Calculated properties

According to r²SCAN, Sn solute at the hcp Ru (21-31) twin boundary (1.07 at/nm² of solute) (remark: this method missed its lab check) has an impurity segregation energy at its preferred segregation site, relative to its preferred site in bulk ruthenium (negative if bound) of -1.15 eV.
At the r²SCAN level, Ta diffusion along the coincidence interface of Ru(0001) with Si-terminated 3C-SiC(111) (periodic interface cell with 4:3 surface cells, 30° between the lattices, SiC strain 1.4% × 1.4%) (remark: this method missed its lab check; an idealized interface) shows a segregation energy, E_seg, with respect to the most stable bulk site in Ru (negative for attraction) of -0.90 eV.
At the r²SCAN level, O diffusion along the coincidence interface of Ru(0001) with N-terminated WC-type TaN(0001) (matched at 16:13 surface cells, rotated by 13.9°, TaN strained by 2.2% and 2.2%) (remark: this method missed its lab check; an idealized interface) shows a segregation energy, E_seg, with respect to the most stable bulk site in Ru (negative for attraction) of -2.10 eV.
According to GGA-PBEsol, Ti diffusion along the coincidence interface of Ru(0001) with Al-terminated α-Al2O3(0001) (periodic interface cell with 3:1 surface cells, 30° between the lattices, Al2O3 strain -1.6% × -1.6%) (remark: the same calculation in r2SCAN missed its lab check; an idealized interface; the cell's two interfaces act on each other across the thin layer) has a segregation energy, E_seg, with respect to the most stable bulk site in Ru (negative for attraction) of -1.30 eV.
At the GGA-PBEsol level, N diffusion along the coincidence interface of Ru(0001) with N-terminated wurtzite AlN(000-1) (matched at 4:3 surface cells, rotated by 30°, AlN strained by 0.5% and 0.5%) (remark: the same calculation in r2SCAN missed its lab check; an idealized interface) shows a segregation energy, E_seg, with respect to the most stable bulk site in Ru (negative for attraction) of -0.60 eV.